{"formula": "MgCp2 adsorbed on bare NiAl(110)", "case": "molecularly adsorbed at 1.08 per nm²", "xc": "r²SCAN+rVV10", "remark": "partly dissociated, with a bond stretched by over 18%", "shortest interfacial Mg-Al bond, adsorbate Mg to substrate Al [angstrom]": 2.93, "shortest interfacial Mg-Ni bond, adsorbate Mg to substrate Ni [angstrom]": 2.65, "shortest interfacial C-Ni bond, adsorbate C to substrate Ni [angstrom]": 2.13, "largest change in magnesium-carbon bond length on adsorption [angstrom]": 2.239, "maximum change in C–C bond length upon adsorption [angstrom]": 0.037}